With r2SCAN ΔSCF on r2SCAN+rVV10 geometries, we obtain for an O atom (in C2H7NOSb; bonded to H and Sb; accepting an H bond from O) of the adsorbed product of the step O-Sb(NMe2)2* + H2O → O-Sb(NMe2)(OH)* + HNMe2 (earlier: Sb(NMe2)3 binds at O-H and loses NMe2 as HNMe2) on (101) face of alpha-cristobalite SiO2 carrying 4.9 hydroxyls per square nanometre as single silanols (adsorption density 0.61 nm⁻²) (remark: its lab check passed, but had no case like this; the product may have lower forms; less sure, as electrons probably drifted into a level that the hole pulls down) an EB(O 1s) (adsorbate-free surface E_vac = 0, calibrated to one experimental line) of 538.16 eV, a binding energy offset of the oxygen 1s photoemission peak from the substrate's own peak of 0.18 eV and a final-state component of the O 1s CLS (referenced to the substrate line) of -0.31 eV. With DFT-r2SCAN, we obtain for an O atom (bonded to 2 In and 2 Zn; 3.52 Å from the defect) at an O vacancy with one H 2.6 Å away (charge -1; as H on metal; the missing O was bonded to 2 In and 2 Zn; the metals nearest to the vacant site are Zn at 1.6 Å, In at 1.9 Å, In at 2.1 Å, Zn at 2.5 Å and Zn at 3.5 Å) in a-In–Ga–Zn–O with cation ratio In:Ga:Zn = 2:1:1 (remark: such values missed their lab check; a learned potential made the glass; metals trap two of the electrons, and in HSE06 such forms are almost never as stable as charge +1) a NQCC C_Q for ¹⁷O of -2.67 MHz and an asymmetry parameter of the nuclear quadrupole interaction of 0.42. With HSE06 ΔSCF, we obtain for an O atom (bonded to 4 Al at 1.87 to 2.20 Å; 4.7 Å from the defect's centre; 4.0 Å into the amorphous Al2O3 from the interface at the C face (000-1) of 4H-SiC) at an O vacancy (charge +2; 1.8 Å into the amorphous Al2O3 from the interface at the C face (000-1) of 4H-SiC) in a stack of Al2O3/4H-SiC(0001) interface (remark: atoms' shifts narrowly missed their lab check; one small model of the interface; includes a wider rearrangement of the stack; atoms move off their sites) an EB − ⟨EB⟩ for O 1s (average taken inside the amorphous Al2O3 without the defect) of 1.75 eV. With r2SCAN on HSE06 geometries, we obtain for Al on Si's site next to Si on Hf's site in HfSiO4 in I41/amd (charge 0, spin 1/2, about C1 symmetry, nucleus: O with 1 Si at 1.63 Å and 2 Hf at 2.13 to 2.24 Å, 4.92 Å from the atom with the most spin) (remark: a lower, rearranged state exists; the sign means little, as η is near 1) a CQ(¹⁷O) of -2.56 MHz.